rev-vdW-DF2 gives CH2NCCH adsorbed on Ru(10-11) a shortest C-Ru distance (adsorbate C, surface Ru) of 2.01 angstrom, a shortest N-Ru distance (adsorbate N, surface Ru) of 2.11 angstrom, a maximum C–H bond distance in the adsorbate of 1.10 angstrom, a C-C bond length of the adsorbed species of 1.42 angstrom and a d_C–N of the adsorbed species of 1.40 angstrom.